* LaY4Ta2O12 (space group Cm): HISS+SOC (remark: doubtful: it includes the strain energy of another functional's geometry) alloy formation enthalpy from the C2/m parent compounds La5Ta2O12 and Y5Ta2O12 17.49 meV/atom